## Sr3Ni3Ga4 (R3m, No. 160), (11-20) facet, 10.3 Å thick film
PET-OMat-S (machine-learned potential) results
surface energy per unit area: 0.85 J m⁻²

## Y8GeP3Te4 (R-3m, No. 166), substitutional iodine on the tellurium site (site 1 of 2), 1-in-8 replacement
DFT-HSE06 results
average DOS within approximately ±0.4 eV of the Fermi level: 0.297 states/eV per atom

## Zr18Mo6PdRh11 (P-31m)
DFT-r2SCAN results
length of lattice vector a: 8.074 angstrom
lattice constant c: 11.39 angstrom

## RbBaBr3 (Pmmn, No. 59), (100) facet, 4.9 Å thick film
DFT-r2SCAN results
surface energy per unit area: 0.22 J m⁻²

## In3Ga3As5Sb (Pmm2, No. 25), substitutional lead on the indium site (next to 4 As), 1-in-6 replacement
PBEsol+D3 results
calculated electronic gap between occupied and empty levels: 0.000 eV

## Sc2TaNbO8 (I-4, No. 82)
AK13 results
average ε_∞: 5.149
directionally averaged long-wavelength refractive index: 2.269
birefringence n_∥ − n_⊥ relative to the optic axis: -0.120

## Zr2Co6B (Fm-3m), Fe substituting for Co, 1 in 24
DFT-r2SCAN results
ΔE_sub: 0.51 eV

## CeNiZn (P-62m, No. 189), (10-10) facet, 5.9 Å thick film
PBEsol+SOC results
E_vac − E_F: 2.80 eV

## CePdIn4 (Cmcm, No. 63), (110) facet, 4.4 Å thick film
BEEF-vdW results
calculated energy band gap: 0.00 eV

## Sc3GeN2 (P63/mmc, No. 194), neutral vacant scandium site (6-fold site), 36 atoms per supercell, pure elements as reference
DFT-r2SCAN results
formation energy: 4.57 eV

## A-type Y2O3 (P-3m1), Ba substituting for Y, 1 in 18
r2SCAN+D3(BJ) results
ΔE_sub: 5.71 eV

## hexagonal ZnTe (P63mc, No. 186), substitutional lead on the zinc site, 1-in-18 replacement
DFT-r2SCAN results
length of lattice vector a: 4.353 angstrom
lattice constant c: 7.185 angstrom
average distance from the dopant site to its 4 nearest neighbors: 3.050 angstrom
volume change per atom: 3.089 %

## Sc2N (I41/amd), (001) surface, 11.8 Å film
SCAN+rVV10 results
E_vac − E_F: 2.90 eV

## Sc2Rh4ZnSn (R-3m)
DFT-r2SCAN results
length of lattice vector a: 4.444 angstrom
lattice constant c: 21.80 angstrom

## W2Mo5C7 (P-6m2, No. 187)
DFT-HSE06 results
average DOS within approximately ±0.4 eV of the Fermi level: 0.145 states/eV per atom

## hexagonal Ni3N, substitutional zinc on the nickel site, 1-in-18 replacement
r2SCAN+rVV10 results
average DOS within approximately ±0.4 eV of the Fermi level: 0.525 states/eV per atom

## ScRhAs (P-62m), (10-10) surface, 22.7 Å film
HSE03 results
calculated energy band gap: 0.00 eV

## YNiSi (I41md, No. 109), substitutional copper on the nickel site, 1-in-10 replacement
DFT-r2SCAN results
ΔE_sub: 0.38 eV

## Zr2V3Ir (R-3m, No. 166), substitutional tantalum on the vanadium site, 1-in-12 replacement
DFT-r2SCAN results
ΔE_sub: 0.20 eV

## La3GeS2 (P-3m1, No. 164), substitutional antimony on the germanium site, 1-in-4 replacement
optPBE-vdW results
average DOS within approximately ±0.4 eV of the Fermi level: 0.515 states/eV per atom

## LuPtAl (Pnma), (001) surface, 11.5 Å film
DFT-HSE06 results
remark: doubtful: it includes the strain energy of another functional's geometry
surface energy per unit area: 1.69 J m⁻²

## IrIn8O8 (I4/mmm, No. 139), substitutional lead on the indium site (site 2 of 2), 1-in-16 replacement
DFT-r2SCAN results
average DOS within approximately ±0.4 eV of the Fermi level: 0.239 states/eV per atom
spin polarization P close to the Fermi level: -12.17 %
net spin magnetic moment per cell: 0.938 Bohr magnetons
maximum local spin moment: 0.036 Bohr magnetons

## AmP (Fm-3m), (110) surface, 8.0 Å film
PBEsol+SOC results
surface energy per unit area: 1.48 J m⁻²

## RaFeTeO6 (P312, No. 149), neutral iron self-interstitial, 27-atom supercell
DFT-r2SCAN results
remark: doubtful: the moment doesn't fit the electron count, so bands are partly filled on this k-mesh
net spin magnetic moment per cell: 18.28 Bohr magnetons
maximum local spin moment: 3.810 Bohr magnetons